Calculated properties

Within rev-vdW-DF2, the band of the antisymmetric Ge-H stretch of GeH3 bonded to Si (one mode per cell) at the reacting site before the step GeH3* → GeH* + H2(g) (at two bonded surface atoms (Si-GeH3 and Si-H)) on H-terminated Si(110) (apart from the reaction site) (computational cell 1.3 nm² in area) (remark: not checked against measurements) is found to have an IR intensity per cell with the field normal to the surface of 0.0 km/mol.

Within rev-vdW-DF2, the band of the torsion of OH bonded to Si (one mode per cell) at the reacting site after the step O-H* + Si(nPr)(OMe)3 → O-Si(nPr)(OMe)2* + MeOH on α-cristobalite SiO2(101) surface with 4.9 single silanol groups per nm² (computational cell 1.6 nm² in area) (remark: not checked against measurements; the product may have lower forms) is found to have an IR intensity per cell with the field normal to the surface of 0.1 km/mol.